Computed values

r2SCAN meta-GGA gives orthorhombic PtAgGa<sub>2</sub> in Pmc2<sub>1</sub> a crystal density of 10.96 g/cm^3, an average distance from each atom to its closest neighbor of 2.543 angstrom, an a-axis lattice constant of 3.442 angstrom, a b-axis length of 6.624 angstrom, a length of lattice vector c of 5.879 angstrom and an average distance between Ag and its 10 nearest neighbours of 2.841 angstrom.

GAM gives the point defect S<sub>O</sub> (site 1 of 2) in rhombohedral Ca<sub>3</sub>MoO<sub>6</sub> in R-3 (1 in 24) a calculated maximum bandgap in the neighbourhood of the Fermi energy of 2.066 eV and a calculated occupied-unoccupied gap of 2.066 eV.

DFT (PBEsol) gives the (100) surface of PbHg4Se5 in Imm2 (6.6 Å film) an ionisation energy of 5.12 eV.

HSE06 hybrid DFT gives the point defect Tl<sub>Al</sub> (7-fold site) in orthorhombic SrZn<sub>2</sub>Al<sub>5</sub> in Immm (1 in 20) a ΔE<sub>sub</sub> of 0.55 eV.

HSE06 hybrid DFT predicts that the point defect C<sub>O</sub> in trigonal Zr<sub>2</sub>O in P-3m1 (1 in 9) has a ΔE<sub>sub</sub> of 3.08 eV.

EAM (force field) gives orthorhombic TiTaMo<sub>3</sub> in Fmm2 a B<sub>0</sub> of 209 GPa.

HISS predicts that the point defect Ti<sub>Cr</sub> in a sheet of CrI<sub>3</sub> (1 in 8) has an electron affinity (EA) of 4.48 eV.

r2SCAN meta-GGA gives As substituting for S (next to 2 Mo and 1 W) in W2TiMoS8 in Pmm2 (1 in 32) (remark: doubtful: it includes the strain energy of another functional's geometry) a ΔE<sub>sub</sub> of 2.00 eV.

r2SCAN meta-GGA predicts that Sc3AuAl2 in P4/mmm has a volume per atom of 19.3 Å³ per atom.

r²SCAN+D4 predicts that the (010) surface of InGa4AlSb6 in Cm (13.1 Å film) has a γ<sub>surf</sub> of 0.56 J/m².

PET-OMat-S (machine-learned potential) predicts that the point defect v<sub>In</sub><sup>0</sup> in rhombohedral Sc<sub>2</sub>In<sub>2</sub>GaN<sub>5</sub> in R-3m (30-atom cell, from the pure elements) has a defect formation enthalpy ΔH<sub>f</sub> of 3.79 eV.

DFT (PBEsol) predicts that the point defect Au<sub>Fe</sub> in rhombohedral LiLa<sub>2</sub>FeO<sub>6</sub> in R-3 (1 in 4) (remark: not the ground state) has a calculated maximum bandgap in the neighbourhood of the Fermi energy of 0.874 eV and a calculated occupied-unoccupied gap of 0.874 eV.

r2SCAN meta-GGA gives the (11-20) surface of rhombohedral BaAuO<sub>2</sub> in R-3m (6.3 Å film) a near-Fermi-level density of states (DOS, window half-width ≈ 0.2 eV) of 1.714 states/eV per atom.

DFT (PBEsol) predicts that tetragonal MgBeSnPbP<sub>4</sub> in I-4 has an enthalpy of formation of -0.12 eV/atom.

PET-MAD-S 1.6 (machine-learned potential) predicts that tetragonal Hf<sub>5</sub>Rh<sub>4</sub>Cu in P4/mmm has a Voigt–Reuss–Hill shear modulus of 27.79 GPa, a Hill Young's modulus E<sub>H</sub> of 78.52 GPa, a single-crystal elastic constant C11 of 170.7 GPa, a single-crystal elastic constant C12 of 146.3 GPa, a single-crystal elastic constant C13 of 134.2 GPa and a single-crystal elastic constant C33 of 177.7 GPa.

HISS predicts that the (010) surface of orthorhombic V<sub>7</sub>Ru<sub>5</sub> in Cmmm (18.9 Å film) has a near-Fermi-level density of states (DOS, window half-width ≈ 0.2 eV) of 0.638 states/eV per atom.

HSE06 hybrid DFT predicts that the (11-20) surface of trigonal Nb<sub>4</sub>V<sub>2</sub>Mo<sub>3</sub> in P-3m1 (4.5 Å film) has an electron work function of 4.49 eV.

DFT (PBEsol) gives the point defect Rh<sub>Al</sub> in hexagonal AlB<sub>2</sub> in P6/mmm (1 in 18) (remark: doubtful) a ΔE<sub>sub</sub> of 0.34 eV.

r2SCAN meta-GGA gives a neutral H interstitial in K2MgCl2I2 in I4/mmm (35-atom cell) (remark: doubtful) a max. atomic spin moment m<sub>s</sub> of 0.759 μB.

HSE06 hybrid DFT gives tetragonal Ag<sub>8</sub>Sn in I4/mmm (remark: doubtful: it includes the strain energy of another functional's geometry) an enthalpy of formation of -0.01 eV/atom.

r²SCAN+rVV10 gives the (100) surface of tetragonal NiCu<sub>2</sub>Si in I-4m2 (7.2 Å film) a near-Fermi-level density of states (DOS, window half-width ≈ 0.2 eV) of 0.411 states/eV per atom.

r2SCAN meta-GGA predicts that the (010) surface of orthorhombic WSi<sub>2</sub>C<sub>3</sub> in Imm2 (4.8 Å film) has a γ<sub>surf</sub> of 1.56 J/m².

OFR2 gives a (101)-oriented slab of Ir<sub>3</sub>Si (about 11 Å thick, with Pt for the outermost Ir) an electron work function of 5.11 eV.

HSE06 hybrid DFT predicts that a neutral Ga-on-Zn antisite in ZnGaNO in Pmc21 (32-atom cell) has a calculated maximum bandgap in the neighbourhood of the Fermi energy of 2.372 eV and a calculated occupied-unoccupied gap of 0.000 eV.

DFT (PBEsol) gives a neutral H interstitial in Cd2Zn5S7 in R3m (42-atom cell) (remark: doubtful: the moment doesn't fit the electron count, so bands are partly filled on this k-mesh) a total spin magnetic moment of the cell of 0.875 μB and a max. atomic spin moment m<sub>s</sub> of 0.130 μB.

PET-OMAD-S (machine-learned potential) gives tetragonal LaRhGa<sub>3</sub> in I4mm a B<sub>0</sub> of 87 GPa.

HSE06 hybrid DFT predicts that the (110) surface of monoclinic WAlO<sub>4</sub> in C2/m (4.8 Å film) has a calculated bandgap energy of 2.17 eV.

DFT (PBEsol) gives O substituting for F in Li2TiF6 in P-31m (5.56% O) a total spin magnetic moment of the cell of 1 μB and a max. atomic spin moment m<sub>s</sub> of 0.789 μB.

SevenNet-0 (machine-learned potential) gives orthorhombic Zr<sub>2</sub>PdSi<sub>2</sub> in Immm a B<sub>0</sub> of 157 GPa.

r²SCAN+rVV10 predicts that the (11-20) surface of trigonal CoPtNi<sub>2</sub>Si<sub>5</sub> in P3m1 (7.5 Å film) has a near-Fermi-level density of states (DOS, window half-width ≈ 0.2 eV) of 0.418 states/eV per atom.

rev-vdW-DF2 predicts that Ag5Sn in R32 has a near-Fermi-level density of states (DOS, window half-width ≈ 0.4 eV) of 0.282 states/eV per atom.

PBEsol+U gives the point defect Lu<sub>La</sub> (site 3 of 3) in tetragonal La<sub>4</sub>Cu<sub>4</sub>O<sub>4</sub>SSe<sub>3</sub> in P4mm (1 in 8) a calculated maximum bandgap in the neighbourhood of the Fermi energy of 1.894 eV and a calculated occupied-unoccupied gap of 1.894 eV.